Computed values

rVV10 gives ZrSn$_2$S$_4$Se$_2$ (P3m1, no. 156) a calculated band gap of 0.56 eV.